First-principles data

| Compound | Case | Functional | Remark | Result |
|---|---|---|---|---|
| amorphous gallium-zinc oxide (5:1 Ga:Zn) | Ga atom (neighbours O at 1.83, 1.85 and 1.86 Å; H at 1.56 Å; nearest metal Ga at 2.87 Å; 1.56 Å from the defect) at an O vacancy holding one H (charge +1; as H on metal; the missing O was bonded to 2 Ga and 1 Zn; nearest metals Ga at 1.6 Å, Zn at 2.3 Å, Ga at 2.8 Å, Ga at 2.8 Å and Ga at 3.2 Å) | LAK ΔSCF on r²SCAN geometries | not checked against measurements; a learned potential made the glass; without the cell's charged background, about 0.2 eV higher per unit of positive charge | Ga 2p XPS binding energy shift vs. the mean over Ga atoms in the defect-free film -0.24 eV |
| amorphous Ga2O3 | Ga atom (neighbours O at 1.88, 1.94, 1.96 and 2.11 Å; H at 1.59 Å; nearest metal Ga at 2.88 Å; 1.59 Å from the defect) at an O vacancy holding one H (charge -1; as H on metal; the missing O was bonded to 3 Ga; nearest metals Ga at 1.5 Å, Ga at 1.7 Å, Ga at 2.0 Å, Ga at 3.1 Å and Ga at 3.3 Å) | LAK ΔSCF on r²SCAN geometries | not checked against measurements; a learned potential made the glass; metals trap two of the electrons; without the cell's charged background, about 0.2 eV higher per unit of positive charge | Ga 2p XPS binding energy shift vs. the mean over Ga atoms in the defect-free film -0.29 eV |
| amorphous indium-gallium oxide (1:2 In:Ga) | Ga atom (with a share of the trapped electrons; neighbours O at 1.89, 1.93 and 1.96 Å; nearest metal Ga at 2.63 Å; 1.49 Å from the defect) at an O vacancy (charge 0; the missing O was bonded to 3 Ga; nearest metals Ga at 1.5 Å, Ga at 1.5 Å, Ga at 2.4 Å, Ga at 3.0 Å and Ga at 3.0 Å) | LAK ΔSCF on r²SCAN geometries | not checked against measurements; a learned potential made the glass | Ga 2p XPS binding energy shift vs. the mean over Ga atoms in the defect-free film 0.17 eV |
| Al0.25Ga0.75N grown pseudomorphically on GaN(0001) | Ga atom (bonded to 3 N at 1.96 to 2.06 Å and 1 Ga at 2.76 Å; 2.3 Å from the defect's centre; 0.9 Å into the GaN from the interface at the Ga face (0001) of GaN) at an N vacancy with added F (charge 0; 2.2 Å into the GaN from the interface at the Ga face (0001) of GaN) in a stack | HSE06 ΔSCF | atoms' shifts narrowly missed their lab check; one small model of the interface; the alloy is an ordered stand-in | Ga 2p core-level shift relative to the mean binding energy inside defect-free GaN -0.26 eV |